copper(II) fluoride (CuF2) in Cmmm, no. 65 / r2SCAN meta-GGA / ΔHf: -1.74 eV atom⁻¹ [measured: CuF2 (P21/c): formation enthalpy = -531 kJ/mol (298 K)]